First-principles data

| Compound | Space group | System | Functional | Remark | Principal ²⁹Si hyperfine value (smallest in size) [MHz] | Principal ²⁹Si hyperfine value (middle in size) [MHz] | Principal ²⁹Si hyperfine value (largest in size) [MHz] |
|---|---|---|---|---|---|---|---|
| diamond cubic Si | Fd-3m | Al on Si's site next to interstitial Co, charge 0, spin 1, about C3v symmetry, nucleus: Si with 4 Si at 2.36 to 2.39 Å and 1 Co at 2.77 Å, 2.77 Å from the atom with the most spin, mean of 3 alike | DFT-HSE06 | the isotropic part lacks core polarization | -8.66 | -9.70 | -11.2 |